Calculated properties

Calculations on the gas-phase dissociative electron attachment e⁻ + Hnacnac → CH3NHC(CH2)CHC(CH3)NCH3⁻ + H (parent molecule: N,N'-dimethyl-2,4-pentanediimine (enamine)) with B2GP-PLYP-D3(BJ)//ωB97X-D3(BJ) (remark: not checked against measurements) yield a thermochemical reaction threshold ΔE(0 K) of 2.42 eV.